Calculated properties

Experimentally, BaSnO3 (Pm-3m) has a = 4.119 Å (cubic perovskite). cubic barium stannate was studied in GGA-PBEsol, where its lattice constant a equals 4.131 Å.

Within PBE+D3(BJ), a neutral Te vacancy (site 1 of 4) in In2TeSe [P1] (32-atom cell) is found to have a mean outward shift of the defect site's first shell of neighbours of -0.019 Å and a largest shift of a host atom of 0.938 Å.

Experiment gives InN (P63mc) a = 3.545 Å (300 K) and a density of 6810 kg/m³ (wurtzite, 300 K). w-indium nitride was studied in LDA, where its lattice constant a equals 3.501 Å, its lattice constant c equals 5.662 Å, its density equals 7.120 g/cm³, its mean distance to the nearest neighbour equals 2.135 Å and its shortest distance between two atoms equals 2.135 Å.

$\mathrm{V_{Pt}}^{0}$ (site 2 of 2) in Pt$_3$Fe [P4/mmm, no. 123] (calculated in a cell of 32 atoms) was studied in GGA-PBE, where its density of states within about 0.4 eV of the Fermi level equals 0.973 states/eV per atom, its net spin moment of the cell equals 0.017 μB and its largest spin moment on one atom equals 3.348 μB.